DFT results

Formula & Symmetry & Method & Computed absorption threshold measured from the band-gap energy [eV] & E$_{onset}$ (direct absorption, α = 10/μm) [eV] & Direct absorption coefficient at 589 nm [per μm] & Photovoltaic efficiency limit of a 0.5 μm film from direct optical transitions [%] \\
\hline
orthorhombic Sr$_{5}$Si$_{2}$P$_{6}$ & Pbam & r2SCAN+rVV10 shifted to the HSE06 gap & 0.51 & 2.73 & 5.1 & 19.0 \\
La2PdN2 & I4/mmm & r2SCAN shifted to the HSE06 gap & 0.00 & 1.22 & 28 & 21.4 \\
tetragonal MnCu$_{2}$SiSe$_{4}$ & I$\bar{4}$2m & r2SCAN shifted to the HSE06 gap & 0.04 & 2.86 & 2.5 & 21.5 \\
monoclinic CoSCl & C2/m & r2SCAN+rVV10 shifted to the HSE06 gap & 0.27 & 2.95 & 0.00 & 8.2 \\
PdTiO4 & I41md & r2SCAN shifted to the HSE06 gap & 0.40 & 2.81 & 0.00 & 11.1 \\
Na2MnCl6 & R-3 & r2SCAN+U+rVV10 shifted to the HSE06 gap & 0.32 & 2.42 & 0.00 & 13.9 \\
KV2(PO4)3 & Cc & r2SCAN+U shifted to the HSE06 gap & 0.06 & 2.87 & 0.00 & 7.1 \\
C21H13NOS2 & P-1 & r2SCAN+rVV10 shifted to the HSE06 gap & 0.33 & 2.42 & 0.13 & 14.6 \\